With r²SCAN, for the best-conducting or the mean polarisation, we obtain for Hf5Si3N (P6_3/mcm) (remark: above a zero of ε1 at 0.68 eV that is too damped to count) a first plasmon energy Ep (best-conducting or mean polarisation) of 19.25 eV.

Calculations on orthorhombic Ti3Sn (wavelength: 633, thickness: 10) with PBEsol, for the best-conducting or the mean polarisation (remark: above a zero of ε1 at 1.60 eV that is too damped to count) yield a first plasmon energy Ep (best-conducting or mean polarisation) of 17.09 eV.

With r²SCAN, for the best-conducting or the mean polarisation, we obtain for Ca4RhAu (C2/c) (remark: above a zero of ε1 at 4.04 eV that is too damped to count) a first plasmon energy Ep (best-conducting or mean polarisation) of 9.53 eV.

Calculations on YTaGe (P4/nmm) with r²SCAN+rVV10, for the best-conducting or the mean polarisation (remark: above a zero of ε1 at 0.98 eV that is too damped to count) yield a first plasmon energy Ep (best-conducting or mean polarisation) of 16.92 eV.

With r²SCAN, for the best-conducting or the mean polarisation, we obtain for HoMnGe (Pnma) (remark: above a zero of ε1 at 0.23 eV that is too damped to count) a first plasmon energy Ep (best-conducting or mean polarisation) of 15.62 eV.

With r²SCAN, for the best-conducting or the mean polarisation, we obtain for SrLa8Co4 (I4/m) a first plasmon energy Ep (best-conducting or mean polarisation) of 9.54 eV.

With r²SCAN, for the best-conducting or the mean polarisation, we obtain for half-Heusler NiZnSb (remark: above a zero of ε1 at 1.66 eV that is too damped to count) a first plasmon energy Ep (best-conducting or mean polarisation) of 15.82 eV.

Calculations on hexagonal Laves phase MgCo2 with r²SCAN, for the best-conducting or the mean polarisation yield a first plasmon energy Ep (best-conducting or mean polarisation) of 13.02 eV.

With r²SCAN, for the best-conducting or the mean polarisation, we obtain for TmFe5B2 (Immm) (remark: above a zero of ε1 at 0.88 eV that is too damped to count) a first plasmon energy Ep (best-conducting or mean polarisation) of 18.78 eV.

Calculations on Cr3SiB4 (Pmmm) (wavelength: 633, thickness: 10) with PBEsol, for the best-conducting or the mean polarisation (remark: above a zero of ε1 at 0.65 eV that is too damped to count) yield a first plasmon energy Ep (best-conducting or mean polarisation) of 12.78 eV.

Calculations on Hf9Cr4Fe (P6_3/mmc) with r²SCAN, for the best-conducting or the mean polarisation (remark: above a zero of ε1 at 0.30 eV that is too damped to count) yield a first plasmon energy Ep (best-conducting or mean polarisation) of 17.90 eV.

Calculations on Ni2Pa3B2N3 (I4/mmm) with r²SCAN, for the best-conducting or the mean polarisation (remark: above a zero of ε1 at 0.81 eV that is too damped to count) yield a first plasmon energy Ep (best-conducting or mean polarisation) of 17.86 eV.